Calculated properties

formula & space group & system & method & remark & spin-up minus spin-down p occupation in the atom's PAW sphere [electrons] \\
\hline
hafnon (HfSiO4) & - & N at the O position (N(O)), charge +3, spin 1, about C1 symmetry, nucleus: N with 1 O at 1.29 Å and 2 Hf at 2.52 to 2.89 Å, part of the defect and with the most spin & HSE06 & this charge is never the stable one; a lower, rearranged state exists & 1.041 \\
alpha-quartz SiO2 & P3221 & H–B complex (H(i)–B(Si)), charge -1, spin 1/2, about C1 symmetry, nucleus: O with 2 Si at 1.60 to 1.61 Å, 2.38 Å from the atom with the most spin & HSE06 & this charge is never the stable one & 0.014 \\